Calculated properties

At the r2SCAN, under hydrostatic pressure level, alpha-PbO2-type GeO2 shows a bulk modulus under hydrostatic pressure of 262 GPa. According to r2SCAN, Ba2CdGe3 [Fmmm] has a bulk modulus under hydrostatic pressure of 41 GPa and a maximum phonon frequency ω_max at the Gamma point (no NAC) of 226 cm⁻¹. According to r2SCAN+U, under hydrostatic pressure, Mg3Nb2O8 [C2/c] has a bulk modulus under hydrostatic pressure of 144 GPa. According to r2SCAN+rVV10, under hydrostatic pressure, AlSiO3 [P-31m, no. 162] has a bulk modulus under hydrostatic pressure of 166 GPa. According to r2SCAN, under hydrostatic pressure, GeSi7 [P-43m] has a bulk modulus under hydrostatic pressure of 94 GPa.